DFT results

I-42d AgGaTe2(101) on R-3 CaSnF6(01-12) / r²SCAN+rVV10 with HSE06 band edges / valence offset (film less substrate) 5.92 eV / conduction offset (film less substrate) -0.996 eV
Mn3Co4Ga intermetallic in I4/mmm, no. 139 / r²SCAN / largest atomic moment 3.12 μB / magnetisation 1.55 T / size of the spin polarisation at Fermi level 72 % / lead of parallel spins over the best other order 94 meV per magnetic atom
Nb(110) [Im-3m] on SiSe2(010) [Ibam] / r²SCAN+rVV10 (remark: this method failed a lab check: work of separation) / work of separation 2.58 J/m²
Al0.125Ga0.875As0.5625Sb0.4375/In0.125Al0.875P0.75Sb0.25 heterojunction, coherently strained to (001)-oriented GaAs / HSE06 + SOC / electron barrier from the first layer into the second -0.310 eV / hole barrier from the first layer into the second 0.767 eV / theoretical first layer's gap 1.00 eV / theoretical second layer's gap 1.46 eV